We ran r2SCAN+rVV10 on HfO$_{2}$:Dy (Pca2₁, 6.25% cation-site substitution, 1.56% of O sites vacant for charge balance) (stress-free, one quasi-random Hf30Dy2O63 cell) and found that its volume per cation site is 33.50 Å³ and its mean polar displacement of the anions from their fluorite sites is 0.274 Å.
When the reaction Rh(EtCp)* + O* → Rh(cyclo[C(CHCH3)CHCHCHCH])* + OH* on Rh(111) is calculated with optB88-vdW//rev-vdW-DF2 (remark: this method puts whole depositions too far uphill), the reaction energy (each species adsorbed separately) is 0.18 eV.
We ran r2SCAN+rVV10 on the etch reaction TiO2(s) + 4 HCOOH(g) → Ti(HCOO)4(g) + 2 H2O(g) of crystalline TiO$_{2}$ [I41/amd] and found that its overall reaction energy per atom removed is 0.75 eV.
When W on Hf's site in HfZrO4 [Pc] (net spin 2 μB at charge -2 and 1 μB at charge -3) is calculated with DFT (r2SCAN) (remark: one charge is never the lowest (negative U); such barriers missed their lab check, and real ones can be far lower), the classical capture barrier from the configuration-coordinate curves (electron capture at charge -2) is 0.22 eV.
When Ti in place of one Si atom 3.1 Å below the Ni-terminated δ-Ni2Si(100) surface (axes b < a < c) is calculated with RPBE on rescaled rev-vdW-DF2 geometries (remark: the same calculation in rev-vdW-DF2 missed its lab check on pure metals), the segregation energy (from the like site 3.5 Å deep, negative if this site is favored) is -0.03 eV.
When O on N's site (1.1 Å into the electrode from the electrode's outer plane that the polarization points towards; nearest its centre are O at 0.0 Å, Ti at 2.1 Å and Ti at 2.1 Å) in a stack of orthorhombic Hf$_{0.5}$Zr$_{0.5}$O$_{2}$ sandwiched between two TiN(111) electrodes with 5.6 extra O/nm² is calculated with PBEsol on r2SCAN geometries (remark: atoms' shifts narrowly missed their lab check; one small model of the interface; the oxide has a head-to-head domain wall), the initial-state N 1s binding-energy shift caused by the defect (mean over 3 atoms 3.0 Å from the defect's centre, the higher in value of 2 sorts there) is 0.11 eV.
When the reaction Si-O + HCl → Si-Cl + H-O of one molecule with one Si-O bond in organosilicate glass (SiCOH) in porous form (methyl:Si = 2:3, cell formula Si$_{27}$C$_{18}$O$_{45}$H$_{54}$) (at the bond with the lowest transition state found) is calculated with r2SCAN+rVV10 (remark: barely checked against measurements; the glass is a bond-switching model; probably about 0.2 eV too low, to judge by coupled cluster on molecules; a higher saddle may lie on the way), the activation barrier (from the molecule's lowest state beside the bond) is 1.27 eV.
We ran ωB97M-V//ωB97X-D3(BJ) on the gas-phase dissociative electron attachment e⁻ + InCl2(OMe) → InCl2 + OCH3⁻ (remark: not checked against measurements) and found that its thermochemical threshold energy at 0 K is 1.38 eV.
We ran LAK on r2SCAN geometries on a Ga atom (neighbours O at 1.86, 1.88, 1.88 and 1.94 Å; nearest metal Ga at 3.04 Å; 3.99 Å from the defect) at an O vacancy holding one H (charge 0; as H on metal; the missing O was bonded to 1 Ga and 3 Zn; nearest metals Zn at 1.4 Å, Ga at 1.8 Å, Ga at 3.2 Å, Zn at 3.4 Å and Ga at 3.6 Å) in amorphous In-Ga-Zn oxide (In:Ga:Zn = 1:3:2) (remark: not checked against measurements; a learned potential made the glass; the isotropic part lacks core polarization; this form is never the stable one in HSE06) and found that its isotropic ⁶⁹Ga hyperfine coupling is 45.6 MHz, its principal ⁶⁹Ga hyperfine value (smallest in size) is 43.5 MHz, its principal ⁶⁹Ga hyperfine value (middle in size) is 43.9 MHz and its principal ⁶⁹Ga hyperfine value (largest in size) is 49.2 MHz.
We ran r2SCAN+rVV10 on tetragonal Hf$_{0.5}$Zr$_{0.5}$O$_{2}$:C (P42/nmc, C at 3.12% of cations) (stress-free, one quasi-random Zr16Hf15CO64 cell) (remark: this method missed its lab check; the tetragonal cell is distorted, and is tetragonal only on average) and found that its mean static permittivity (at fixed strain) is 34.3, its lowest principal static permittivity (at fixed strain) is 20.2, its middle principal static permittivity (at fixed strain) is 37.6 and its highest principal static permittivity (at fixed strain) is 45.0.
We ran r2SCAN+rVV10 on a (001)-oriented SrRuO$_{3}$/P4mm-PbZr$_{0.5}$Ti$_{0.5}$O$_{3}$/SrRuO$_{3}$ heterostructure with SrO-terminated electrodes under short-circuit boundary conditions (17 cation planes thick, ending in (Zr,Ti)O2, ordered alloy, cubic perovskite SrRuO3 strained to fit the film, abrupt single-domain model, planes counted from the interface that the polarization points away from) (remark: not checked against measurements) and found that its out-of-plane polar cation-anion offset in cation plane 7 is 0.28 Å, its out-of-plane polar cation-anion offset in cation plane 8 is 0.37 Å, its out-of-plane polar cation-anion offset in cation plane 9 is 0.28 Å, its out-of-plane polar cation-anion offset in cation plane 10 is 0.37 Å, its out-of-plane polar cation-anion offset in cation plane 11 is 0.28 Å and its out-of-plane polar cation-anion offset in cation plane 12 is 0.37 Å.
When the reaction N-[C4H8O]* + Mo(NtBu)2(NMe2)2 → N-Mo(NtBu)2(NMe2)* + [C4H8O]NMe2* (Mo(NtBu)2(NMe2)2 = bis(tert-butylimido)bis(dimethylamido)molybdenum) at a full inhibitor layer of butanal (bound by butanal → C4H8O*; 0.9 per nm²) on amorphous Si$_{3}$N$_{4}$, surface groups: 4.3 NH$_{2}$/nm² + 4.3 NH/nm² (1.16 nm² cell) is calculated with rev-vdW-DF2//r2SCAN+rVV10 (remark: not checked against measurements; crowded by its periodic images; from a constrained structure, not a true saddle; its edge-sharing tetrahedra may be unusually reactive; one patch of a glass that a learned potential made; the slab has a lower form), the activation barrier (from the adsorbed state) is 5.23 eV.
When wurtzite AlN with Ca on 18.8% of the cation sites and compensating vacancies on 6.25% of the N sites (stress-free, one quasi-random Al39Ca9N45 cell, single domain) is calculated with hybrid DFT (HSE06) (remark: not checked against measurements), the piezoelectric constant e33 is 1.23 C/m², the piezoelectric constant e31 is -0.51 C/m², the piezoelectric constant e15 is -0.31 C/m² and the piezoelectric constant e31,f of a clamped film is -1.04 C/m².
We ran r2SCAN+rVV10 on a free-standing (001) slab of tetragonal (P42/nmc) HfO$_{2}$ with 6 cation layers (indexed on a 3.6 × 3.6 × 5.2 Å cell, with 1 × (O replaced by NH) on each face per 25 Å² cell) (remark: not checked against measurements) and found that its energy of the crystal that it was cut from relative to the bulk monoclinic (P21/c) phase is 127.8 meV per cation.
We ran RPBE//r2SCAN+rVV10 on the etch step *RuO + *Cl → RuOCl(g) (the Ru is an adatom, and takes Cl from the terrace) on Ru(0001) with 1.0 Cl per nm² on its terrace (1.01 nm² cell) (remark: not checked against measurements; a higher saddle may lie on the way) and found that its activation barrier is 0.43 eV and its reverse barrier (from the adsorbed products) is 0.51 eV.
We ran DFT (r2SCAN) on a Zn atom (bonded to 4 O; to 5 O without the defect; 2.27 Å from the defect) at an O vacancy (charge 0; the missing O was bonded to 1 In and 3 Zn; nearest metals In at 1.6 Å, Zn at 1.8 Å, Zn at 2.3 Å, Zn at 2.4 Å and Ga at 3.6 Å) in amorphous In-Ga-Zn-O (In:Ga:Zn = 1:1:2) (remark: such values missed their lab check; a learned potential made the glass) and found that its quadrupole coupling C_Q of ⁶⁷Zn is 22.7 MHz and its field-gradient asymmetry η is 0.18.
When a free-standing α-Al$_{2}$O$_{3}$(0001) thin film (corundum, R$\bar{3}$c, 8 cation layers) (indexed on a 4.8 × 4.8 × 13.0 Å cell, with 2 HF taken up on each face per 20 Å² cell) is calculated with one-shot HSE06 on r2SCAN+rVV10 orbitals and geometries (remark: not checked against measurements; sensitive to the arrangement of H; the k-mesh can miss a band edge), the electron affinity (from the bulk band edge, face with the higher vacuum level) is 0.03 eV and the electron affinity (from the bulk band edge, face with the lower vacuum level) is -1.46 eV.
When a Si atom occupying a Zr lattice site adjacent to H in an interstitial position (Si$_\text{Zr}$–H$_\text{i}$) in monoclinic zirconia [P2$_{1}$/c, monoclinic] (charge +1, C1 symmetry, local vibrational mode: the 5th highest of 6, mainly a stretch of O-Si) is calculated with DFT (r2SCAN), the share of the mode's kinetic energy (on an O 1.65 Å from the defect's Si) is 0.42, the share of the mode's kinetic energy (on the defect's Si) is 0.39, the share of the mode's kinetic energy (on an O 1.69 Å from the defect's Si) is 0.06 and the share of the mode's kinetic energy (on an O 1.64 Å from the defect's Si) is 0.03.
We ran ωB97M-V/C-PCM//B3LYP-D4 on the aqueous cleavage of the Si-O bond of Si(CH2Cl)(OH)2-OSiH3 (a cluster model of a low-k film or a silane's monolayer) by F⁻ (3 further explicit waters, etchant at 1 mol/L, associative path) (remark: this method missed its lab check; the change with temperature is unreliable) and found that its log10 of the Eyring rate per bond in s⁻¹ (80 °C, 1 mol/L of etchant) is 2.8.
When a surface Si atom (bonded to H and 2 Si, and to Cl of the adsorbate; level with the adsorbate-free surface's top heavy atom; one of 2 alike) beside reacted Cl2 (split into 2 × Cl (on Si)) on dimerized Si(100) (2×1) with a monolayer of H, one on each dimer atom (coverage 0.85 per nm²) is calculated with r2SCAN+rVV10 (remark: other products may be lower), the bond length Si-H is 1.48 Å, the bond length Si-Si is 2.34 Å and the bond length Si-Cl (to the adsorbate) is 2.08 Å.
We ran DFT (r2SCAN) on a Rh atom occupying a Zn lattice site (RhZn) in wurtzite zinc oxide (net spin 1 μB at charge +2 and 2 μB at charge +1) (remark: such energies were too low in their lab check) and found that its vertical emission energy if radiative (electron capture at charge +2) is 0.32 eV and its vertical photoionization energy (hole release from charge +2) is 0.94 eV.
We ran r2SCAN+rVV10 with HSE06 band edges on a Rh atom occupying a W lattice site (RhW) in tungstenite (tungsten disulfide) [P6$_{3}$/mmc, hexagonal] (in the growth that favours it most, with chemical potentials relative to the elements of -1.17 eV for Rh and -2.15 eV for W) (remark: a lower state may be missing; not checked against measurements) and found that its formation energy with Fermi level at valence band top (charge -2) is 5.11 eV.
When the mean line of the regular Al atoms inside the amorphous Al2O3 in a stack of amorphous Al2O3 on amorphous InGaZn4O7 is calculated with HSE06 ΔSCF (remark: one small model of the interface), the core-level Al 2p binding energy (from the valence band maximum of amorphous InGaZn4O7, calibrated to one measured line) is 72.05 eV.
We ran B2GP-PLYP-D3(BJ)//ωB97X-D3(BJ) on gaseous TiH2 (name: titanium dihydride) (remark: not checked against measurements; a ground state's spin is unsure; not a one-electron transition, so may not be a spectrum's first strong band) and found that its anion vertical detachment energy is 0.61 eV.
When the 7-cation-layer free-standing (100) slab of NaCl-type MgO (Fm-3m) (3×3 cell, bare, doped with 1 Ca for Mg per 79 Å² cell, dopants in the outermost cation layer) is calculated with one-shot HSE06 on r2SCAN+rVV10 orbitals and geometries (remark: not checked against measurements), the solution energy (taking up rock-salt CaO and giving off rock-salt MgO) is 0.037 eV per Ca.
When the removal of one surface atom as CuH(g) on Cu(100) surface carrying 23.7 adsorbed hydrogen atoms per nm², with no termination before adsorption (1.01 nm² cell) is calculated with rev-vdW-DF2//r2SCAN+rVV10 (remark: not checked against measurements; a rebuilt layer, which a real surface needn't reach; an upper bound), the removal energy (at the easiest site found, with any ligands taken from the surface) is 2.79 eV.
We ran RPBE//rev-vdW-DF2 on the reaction N(CH3)2* + HI* → HN(CH3)2* + I* on W(110) and found that its activation barrier from the separately adsorbed reactants is 0.38 eV.
When a Ga atom (with a share of the trapped electrons; neighbours O at 1.86, 1.87 and 1.90 Å; nearest metal Ga at 2.37 Å; 4.18 Å from the defect) at interstitial H (charge -1; as a hydroxyl; nearest metals Ga at 2.3 Å, Ga at 2.6 Å, In at 2.9 Å, Ga at 2.9 Å and Zn at 3.0 Å) in InGaZnO$_{4}$ (amorphous, quench rate = 270 K/ps) is calculated with HSE06 on r2SCAN geometries (remark: such values missed their lab check; a learned potential made the glass; metals trap two of the electrons, and in HSE06 such forms are almost never as stable as charge +1; includes a lasting rearrangement of the glass; the sign means little, as η is near 1), the quadrupole coupling C_Q of ⁷¹Ga is -16.6 MHz and the field-gradient asymmetry η is 0.92.
When Sn-substituted anatase TiO$_{2}$ (1 Sn on Ti sites per 8 formula units) ((101) film at 0% biaxial strain, space group P-42m, the ideal anatase cell's axes) is calculated with DFT-PBEsol (remark: the same calculation in r2SCAN+rVV10 missed its lab check; r2SCAN+rVV10 missed a lab check of how strain shifts anatase's soft mode), the soft-mode frequency along a is 114 cm-1, the soft-mode frequency along b is 114 cm-1, the soft-mode frequency along c is 294 cm-1, the soft-mode share of the ionic permittivity along a is 0.21, the soft-mode share of the ionic permittivity along b is 0.21 and the soft-mode share of the ionic permittivity along c is 0.34.
We ran DFT (r2SCAN) on a Zn atom (bonded to 4 O; to 5 O without the defect; 3.85 Å from the defect) at an O vacancy (charge 0; the missing O was bonded to 2 Ga and 1 Zn; nearest metals Ga at 1.6 Å, Ga at 1.6 Å, Zn at 2.9 Å, Zn at 3.4 Å and Zn at 3.4 Å) in a-Ga-Zn-O (cation ratio Ga:Zn = 1:2) (remark: such values missed their lab check; a learned potential made the glass; includes a lasting rearrangement of the glass) and found that its quadrupole coupling C_Q of ⁶⁷Zn is -24.4 MHz and its field-gradient asymmetry η is 0.87.
We ran DFT-PBEsol on O at the asymmetric 61.9° grain boundary (1 -5 5)/(-7 -1 1) (Σ17) in bcc Mo (lowest arrangement found, 5.64 solute atoms per nm²) (remark: not checked against measurements; a lower structure may exist) and found that its segregation energy from its most stable site in bulk Mo (negative if bound) (mean per solute atom) is -2.67 eV.
We ran DFT (r2SCAN) on an In atom (bonded to 6 O; 3.91 Å from the defect) at interstitial H (charge +1; as a hydroxyl; nearest metals In at 2.5 Å, In at 2.7 Å, Ga at 2.7 Å, In at 2.8 Å and In at 2.9 Å) in amorphous In-Ga-Zn-O (In:Ga:Zn = 10:1:1) (remark: not checked against measurements; a learned potential made the glass; includes a lasting rearrangement of the glass; without the cell's charged background, about 0.2 eV higher per unit of positive charge; with the core hole its sign may differ) and found that its initial-state In 1s binding-energy shift (relative to its element's mean in the defect-free film) is 0.03 eV and its initial-state In 1s binding-energy shift (relative to the same atom without the defect) is 0.05 eV.